DFT results

Q: What does PBEsol on HSE06 geometries give for the Be-B pair (Be_C–B_C) in C in Fd3̄m (q = 0, S = 1/2, approximate Cs symmetry) (remark: probably depends on the cell's size)?
A: The total spin population on the B atoms is 0.01 electrons, the total spin population on the Be atoms is 0.07 electrons and the total spin population on the C atoms is 0.92 electrons.

Q: What does HSE06 give for the B-B pair (B_Si–B_Si) in Si₂N₂O in Cmc2₁ (spin-1/2 center with charge -1 and roughly C1 symmetry)?
A: The total spin population on the B atoms is -0.02 electrons, the total spin population on the N atoms is 0.94 electrons, the total spin population on the O atoms is 0.07 electrons and the total spin population on the Si atoms is 0.01 electrons.

Q: What does DD-PBE0 on HSE06 geometries give for C on N's site next to a vacancy of B in BN in F-43m (charge -1, spin 1/2, about Cs symmetry)?
A: The total spin population on the B atoms is -0.01 electrons, the total spin population on the C atoms is -0.02 electrons and the total spin population on the N atoms is 1.03 electrons.